* WNb$_6$ in I4/mmm, No. 139: PET-OMat-S (machine-learned potential) formation energy per atom 0.0 eV per atom
* Sr$_4$CaZn in P4/mmm, No. 123: hybrid DFT (HSE06) formation energy per atom 0.0 eV per atom
* Nb$_2$Mn$_3$Au in P6$_3$/mmc, No. 194: PET-OMat-S (machine-learned potential) formation energy per atom -0.1 eV per atom
* PPbF$_7$ in P$\bar{1}$, No. 2: hybrid DFT (HSE06) (remark: doubtful: it includes the strain energy of another functional's geometry) formation energy per atom -2.7 eV per atom
* hexagonal cesium trichlorovanadate(II) in P6$_3$/mmc, No. 194: SCAN (remark: doubtful: it includes the strain energy of another functional's geometry) formation energy per atom -2.0 eV per atom
* Sc$_4$SeS$_2$ in R$\bar{3}$m, No. 166: DFT (r2SCAN) formation energy per atom -1.7 eV per atom
* InGeTe$_2$ in Fd$\bar{3}$m, No. 227: WC (remark: doubtful: it includes the strain energy of another functional's geometry) formation energy per atom -0.2 eV per atom
* LaNiRuAl$_2$ in P4/nmm, No. 129: PET-OMat-S (machine-learned potential) formation energy per atom -0.5 eV per atom
* La9Ni2Sn3 in P-3m1: DFT (PBEsol) formation energy per atom -0.4 eV per atom
* Ca8Ir in Fm-3m: DFT (r2SCAN) formation energy per atom -0.1 eV per atom
* Mg$_2$Cd$_3$S$_2$Te$_3$ in R3m, No. 160: MACE-MPA-0 (machine-learned potential) formation energy per atom -0.7 eV per atom
* AlB$_3$P$_4$ in R3m, No. 160: PET-OMat-S (machine-learned potential) formation energy per atom -0.3 eV per atom
* SnSHCl in R3m: rev-vdW-DF2 (remark: doubtful: it relaxed to a cell whose proportions differ from the given one's by over 8%) formation energy per atom 0.0 eV per atom
* SrNi2Ga2 in I4/mmm: optB88-vdW (remark: doubtful: it includes the strain energy of another functional's geometry) formation energy per atom -0.4 eV per atom
* Bi2ScS4I in C2/m: PET-MAD-S 1.6 (machine-learned potential) formation energy per atom -1.0 eV per atom
* C$_2$H$_6$Zn in P2$_1$/c, No. 14: RPA@r2SCAN formation energy per atom 0.0 eV per atom